DFT results

LiKTe [P6_3/mmc] was studied in r2SCAN+rVV10, where its lowest optical vibration equals 56 cm⁻¹, its highest vibration at Γ, with the longitudinal shift equals 374 cm⁻¹ and its frequency of K in step with its own copies equals 112.4 cm⁻¹. Within r2SCAN+rVV10, GaKSi [P6_3/mmc] is found to have a lowest optical vibration of 54 cm⁻¹, a highest vibration at Γ, with the longitudinal shift of 401 cm⁻¹ and a frequency of K in step with its own copies of 108.9 cm⁻¹.